Relaxed structures from a DFT study of these cases:
- the reaction Cu(py)* + pyridine(g) → Cu(py)2* (py = pyridine) at a top Cu atom (originally bonded to 3 I) on CuI(110)
- the reaction Cu(py)2* + I* → Cu vacancy + CuI(py)2(g) (py = pyridine) at a top Cu atom (originally bonded to 3 I) on CuI(110)
- the reaction Cu* + I* → Cu vacancy + CuI(g) at a top Cu atom (originally bonded to 3 I) on CuI(110)
- the reaction Cu* + I* + 2 pyridine(g) → Cu vacancy + CuI(py)2(g) (py = pyridine) at a top Cu atom (originally bonded to 3 I) on CuI(110)
- the vacancy left by removing a top Cu atom (originally bonded to 3 I) and 1 I on CuI(110)
- the etch reaction CuI(s) + 2 pyridine(g) → CuI(py)2(g) (py = pyridine) of bulk CuI (F-43m)
- a top Cu atom (originally bonded to 3 I) carrying 1 py (py = pyridine) on CuI(110)
- a top Cu atom (originally bonded to 3 I) carrying 2 py (py = pyridine) on CuI(110)

They can include metastable forms and reference structures, such as a clean host or a free molecule. Learned potentials proposed many of the starting structures, and made any amorphous part.

A slab (C10Cu24H10I24N2), relaxed in r2SCAN+rVV10 with the first 12 atoms held:
70
Lattice="12.6817 0 0 4.2272 11.9565 0 0 0 27.5" pbc="T T F"
I 4.222 1.536 6
I 8.449 1.537 6.001
I 12.676 1.537 6
I 4.218 7.516 6.001
I 8.446 7.517 6
I 12.673 7.516 6.001
Cu 2.108 2.527 6.968
Cu 6.334 2.529 6.967
Cu 10.562 2.529 6.968
Cu 6.331 8.509 6.967
Cu 10.558 8.508 6.967
Cu 14.785 8.508 6.967
Cu 12.631 6.099 8.135
Cu 4.252 6.166 8.18
Cu 8.454 6.268 8.249
I 14.792 10.716 8.197
Cu 4.168 0.327 8.254
Cu 8.418 0.316 8.27
Cu 12.702 0.334 8.278
I 2.113 4.623 8.336
I 6.369 4.621 8.341
I 10.54 10.67 8.31
I 10.514 4.603 8.382
I 6.305 10.628 8.365
Cu 14.864 8.997 10.092
I 12.661 7.629 10.221
I 4.273 7.508 10.378
I 8.385 7.768 10.355
Cu 10.588 9.203 10.412
I 4.203 1.518 10.53
I 8.371 1.668 10.497
I 12.734 1.706 10.478
Cu 6.029 3.305 10.54
Cu 10.545 3.154 10.565
Cu 2.374 3.317 10.562
Cu 6.14 9.382 10.616
Cu 4.221 5.062 11.35
Cu 12.713 5.662 11.745
Cu 4.361 11.408 11.669
Cu 8.393 5.708 11.76
Cu 12.626 11.481 11.865
I 14.838 10.32 12.336
I 10.552 4.743 12.643
I 6.358 4.608 12.738
I 2.085 4.658 12.749
I 10.618 10.239 12.794
I 6.306 10.435 12.903
H 4.414 0.348 13.502
H 9.578 2.182 13.59
Cu 7.323 0.399 14.024
H 11.961 2.229 14.228
C 4.519 1.121 14.252
C 9.977 1.449 14.28
H 2.443 1.589 14.299
C 11.312 1.467 14.644
N 9.113 0.52 14.726
N 5.763 1.36 14.698
C 3.416 1.815 14.718
C 11.785 0.493 15.512
C 5.931 2.309 15.635
C 13.802 11.543 15.578
C 3.594 2.791 15.687
H 12.83 0.46 15.794
H 13.085 10.798 15.901
H 6.95 2.482 15.959
C 15.12 11.502 15.995
H 2.751 3.361 16.059
C 4.877 3.037 16.157
H 15.442 10.715 16.664
H 5.069 3.794 16.906

A slab (C10Cu24H10I24N2), relaxed in r2SCAN+rVV10 with the first 12 atoms held:
70
Lattice="12.6817 0 0 4.2272 11.9565 0 0 0 27.5" pbc="T T F"
I 4.222 1.536 6
I 8.449 1.537 6.001
I 12.676 1.537 6
I 4.218 7.516 6.001
I 8.446 7.517 6
I 12.673 7.516 6.001
Cu 2.108 2.527 6.968
Cu 6.334 2.529 6.967
Cu 10.562 2.529 6.968
Cu 6.331 8.509 6.967
Cu 10.558 8.508 6.967
Cu 14.785 8.508 6.967
Cu 8.453 0.267 8.245
Cu 12.692 0.272 8.246
Cu 4.212 6.217 8.223
Cu 8.468 6.204 8.195
Cu 12.683 6.215 8.204
Cu 4.216 0.342 8.267
I 2.108 4.638 8.322
I 10.575 4.644 8.336
I 6.335 4.653 8.308
I 6.344 10.637 8.315
I 14.799 10.635 8.349
I 10.555 10.651 8.301
I 8.388 1.75 10.376
I 12.742 1.737 10.39
I 4.197 7.551 10.429
I 8.466 7.61 10.369
I 12.698 7.627 10.372
Cu 6.307 9.076 10.372
Cu 10.575 9.145 10.391
Cu 10.571 3.195 10.49
Cu 2.396 3.309 10.518
Cu 6.024 3.306 10.486
Cu 14.825 9.188 10.496
I 4.214 1.51 10.55
Cu 4.209 5.058 11.287
Cu 8.482 5.578 11.837
Cu 12.665 5.572 11.811
Cu 4.192 11.597 11.76
Cu 12.71 11.627 11.767
I 6.286 10.439 12.561
I 10.603 10.495 12.578
I 10.576 4.514 12.734
I 2.109 4.596 12.742
I 6.337 4.592 12.704
I 14.786 10.552 12.694
Cu 8.435 10.49 14.268
N 4.153 0.351 14.923
H 6.207 0.552 14.884
H 6.422 8.493 14.889
N 8.479 8.667 14.911
H 2.089 0.364 14.994
H 10.542 8.624 14.962
C 5.279 1.057 15.124
C 7.344 7.982 15.141
C 2.978 0.953 15.185
C 9.647 8.054 15.18
C 2.891 2.254 15.645
C 5.271 2.361 15.586
C 7.338 6.693 15.642
H 6.21 2.883 15.71
C 9.719 6.767 15.68
H 1.917 2.691 15.817
C 4.057 2.977 15.85
H 6.391 6.19 15.792
C 8.545 6.067 15.918
H 10.688 6.321 15.86
H 4.016 4.005 16.189
H 8.573 5.052 16.294

A slab (C10Cu24H10I24N2), relaxed in r2SCAN+rVV10 with the first 12 atoms held:
70
Lattice="12.6817 0 0 4.2272 11.9565 0 0 0 27.5" pbc="T T F"
I 4.222 1.536 6
I 8.449 1.537 6.001
I 12.676 1.537 6
I 4.218 7.516 6.001
I 8.446 7.517 6
I 12.673 7.516 6.001
Cu 2.108 2.527 6.968
Cu 6.334 2.529 6.967
Cu 10.562 2.529 6.968
Cu 6.331 8.509 6.967
Cu 10.558 8.508 6.967
Cu 14.785 8.508 6.967
Cu 12.631 6.092 8.13
Cu 4.255 6.172 8.183
I 14.792 10.718 8.188
Cu 4.164 0.323 8.253
Cu 8.419 0.315 8.27
Cu 12.699 0.335 8.278
I 2.115 4.624 8.332
I 6.368 4.621 8.341
Cu 8.45 6.274 8.252
I 10.539 10.671 8.308
I 10.511 4.605 8.379
I 6.301 10.626 8.372
Cu 14.85 8.973 10.059
I 12.651 7.618 10.219
I 4.274 7.509 10.381
I 8.37 7.774 10.357
Cu 10.576 9.191 10.4
I 4.207 1.519 10.528
I 8.377 1.673 10.492
I 12.739 1.713 10.476
Cu 6.039 3.302 10.539
Cu 10.55 3.169 10.569
Cu 2.386 3.325 10.557
Cu 6.112 9.412 10.639
Cu 4.237 5.063 11.352
Cu 12.72 5.649 11.743
Cu 4.374 11.421 11.675
Cu 8.397 5.709 11.754
Cu 12.631 11.491 11.867
I 14.841 10.317 12.301
I 10.554 4.752 12.649
I 6.37 4.601 12.74
I 2.096 4.658 12.748
I 10.619 10.246 12.779
I 6.292 10.432 12.937
H 4.405 0.348 13.498
H 9.566 2.188 13.573
Cu 7.312 0.407 14.019
H 11.96 2.212 14.172
C 4.508 1.119 14.251
C 9.972 1.448 14.251
H 2.43 1.58 14.302
C 11.312 1.453 14.593
N 9.109 0.52 14.703
N 5.752 1.36 14.696
C 3.403 1.808 14.72
C 11.794 0.468 15.445
C 13.805 11.535 15.543
C 5.918 2.306 15.637
H 0.163 0.42 15.703
C 3.58 2.781 15.692
H 13.087 10.793 15.873
C 15.129 11.481 15.937
H 6.937 2.481 15.961
H 2.736 3.347 16.067
C 4.863 3.029 16.162
H 15.457 10.687 16.595
H 5.053 3.785 16.913

A slab (C10Cu24H10I24N2), relaxed in r2SCAN+rVV10 with the first 12 atoms held:
70
Lattice="12.6817 0 0 4.2272 11.9565 0 0 0 27.5" pbc="T T F"
I 4.222 1.536 6
I 8.449 1.537 6.001
I 12.676 1.537 6
I 4.218 7.516 6.001
I 8.446 7.517 6
I 12.673 7.516 6.001
Cu 2.108 2.527 6.968
Cu 6.334 2.529 6.967
Cu 10.562 2.529 6.968
Cu 6.331 8.509 6.967
Cu 10.558 8.508 6.967
Cu 14.785 8.508 6.967
Cu 12.635 6.097 8.133
Cu 4.258 6.163 8.18
I 14.792 10.721 8.187
Cu 4.171 0.326 8.254
Cu 8.416 0.318 8.27
Cu 12.703 0.334 8.28
I 2.117 4.624 8.334
I 6.375 4.622 8.339
Cu 8.46 6.275 8.254
I 10.541 10.669 8.313
I 10.516 4.604 8.382
I 6.306 10.628 8.364
Cu 14.864 8.988 10.068
I 12.66 7.627 10.22
I 4.278 7.509 10.375
I 8.383 7.776 10.358
Cu 10.589 9.205 10.419
I 4.206 1.518 10.53
I 8.376 1.669 10.496
I 12.74 1.709 10.479
Cu 6.033 3.307 10.537
Cu 10.55 3.155 10.564
Cu 2.378 3.318 10.559
Cu 6.127 9.403 10.624
Cu 4.223 5.061 11.342
Cu 4.382 11.393 11.643
Cu 12.713 5.662 11.748
Cu 8.397 5.708 11.754
Cu 12.637 11.485 11.868
I 14.851 10.317 12.314
I 10.552 4.744 12.643
I 6.359 4.611 12.734
I 2.089 4.663 12.747
I 10.635 10.237 12.801
I 6.318 10.444 12.911
H 4.442 0.357 13.5
H 9.608 2.167 13.577
Cu 7.348 0.4 14.032
H 11.993 2.211 14.205
C 4.546 1.13 14.25
C 10.009 1.435 14.266
H 2.472 1.606 14.293
C 11.345 1.451 14.624
N 9.144 0.507 14.716
N 5.791 1.364 14.698
C 3.445 1.828 14.713
C 11.82 0.477 15.491
C 5.96 2.312 15.637
C 13.836 11.529 15.566
C 3.625 2.804 15.682
H 0.184 0.443 15.769
H 13.119 10.785 15.891
H 6.979 2.482 15.963
C 15.155 11.486 15.978
H 2.783 3.376 16.053
C 4.908 3.044 16.156
H 15.479 10.699 16.645
H 5.101 3.801 16.905

A slab (C10Cu24H10I24N2), relaxed in r2SCAN+rVV10 with the first 12 atoms held:
70
Lattice="12.6817 0 0 4.2272 11.9565 0 0 0 27.5" pbc="T T F"
I 4.222 1.536 6
I 8.449 1.537 6.001
I 12.676 1.537 6
I 4.218 7.516 6.001
I 8.446 7.517 6
I 12.673 7.516 6.001
Cu 2.108 2.527 6.968
Cu 6.334 2.529 6.967
Cu 10.562 2.529 6.968
Cu 6.331 8.509 6.967
Cu 10.558 8.508 6.967
Cu 14.785 8.508 6.967
Cu 8.41 0.268 8.242
Cu 12.712 0.266 8.244
Cu 4.251 6.204 8.217
Cu 12.647 6.217 8.208
I 14.787 10.675 8.249
Cu 4.203 0.324 8.253
I 10.548 4.645 8.346
I 2.106 4.672 8.288
I 6.367 4.652 8.309
Cu 8.469 6.287 8.256
I 10.542 10.632 8.328
I 6.337 10.604 8.377
Cu 14.815 9.017 10.221
I 8.378 1.722 10.388
I 12.775 1.733 10.378
I 4.253 7.547 10.416
I 12.643 7.616 10.397
I 8.397 7.699 10.416
I 4.203 1.534 10.507
Cu 10.566 3.145 10.473
Cu 2.383 3.33 10.467
Cu 6.034 3.312 10.488
Cu 10.561 9.19 10.485
Cu 6.169 9.396 10.646
Cu 4.204 5.056 11.269
Cu 4.613 11.477 11.566
Cu 12.695 11.529 11.734
Cu 8.45 5.608 11.804
Cu 12.673 5.56 11.845
I 14.956 10.553 12.349
I 10.472 10.667 12.597
I 10.544 4.512 12.69
I 2.115 4.555 12.723
I 6.321 4.597 12.711
I 6.38 10.415 12.942
Cu 12.696 10.484 14.021
H 7.133 1.167 14.325
H 10.736 8.47 14.732
N 12.79 8.66 14.726
H 14.855 8.634 14.753
C 8.059 1.297 14.873
N 8.854 0.217 14.961
C 11.664 7.977 14.998
C 13.965 8.072 15.012
H 7.725 3.359 15.307
C 8.398 2.52 15.425
C 10.023 0.347 15.611
C 11.673 6.714 15.562
C 14.055 6.812 15.577
H 10.733 6.21 15.741
H 14.875 11.418 15.65
H 2.348 6.385 15.769
C 12.889 6.115 15.86
C 9.608 2.646 16.093
C 10.436 1.535 16.185
H 12.93 5.12 16.285
H 9.904 3.594 16.524
H 11.394 1.582 16.686

A molecule (C10CuH10IN2), relaxed in r2SCAN+rVV10:
24
C10CuH10IN2
Cu -0.996 -0.819 0.075
I -2.911 -2.385 0.221
N -0.636 -0.059 -1.671
C 0.594 0.295 -2.084
C 0.842 0.831 -3.335
C -0.223 1.031 -4.203
C -1.497 0.672 -3.782
C -1.663 0.125 -2.522
H 1.397 0.129 -1.376
H 1.854 1.089 -3.617
H -0.063 1.452 -5.187
H -2.358 0.799 -4.424
H -2.629 -0.205 -2.158
N -0.027 -0.488 1.722
C 0.611 0.666 1.983
C 1.297 0.896 3.162
C 1.344 -0.11 4.118
C 0.69 -1.305 3.854
C 0.012 -1.455 2.658
H 0.554 1.424 1.21
H 1.785 1.849 3.321
H 1.876 0.038 5.05
H 0.691 -2.117 4.57
H -0.544 -2.354 2.416
